rev-vdW-DF2 predicts that Ti(CH3)Cl3(ads) → TiCl3(ads) + CH3(ads) on Al3Ti(110) (Al termination, H precoverage 17.1 nm⁻²) (slab area 1.4 × 10⁻¹⁴ cm² per cell) (remark: the saddle has no imaginary mode on a rigid slab; the layer rearranges into a higher form than its reference, and a lower one may exist; the search may have missed a lower arrangement of the layer) has a stretched Ti-C bond length in the TS geometry (bond breaking) of 2.95 Å, a net atomic Bader charges summed over the adsorbate in the transition state of -0.92 e and a ZPVE correction to the forward barrier height of 0.00 eV.